Simulation summary

- Fe2STe, ultrathin sheet, +2.4% in-plane uniaxial strain perpendicular to the shortest lattice vector: MACE-MPA-0 (machine-learned potential) ΔE vs. the undeformed cell 2.173 meV/atom, σ2D (uniaxial, tensile positive) 0.846 N/m
- 2H-SiC (P63mc, #186), under biaxial strain of -0.75% in the (0001) plane: EDIP (force field) ΔE vs. the undeformed cell 1.889 meV/atom, mean in-plane normal stress in the tension-positive convention -3.915 GPa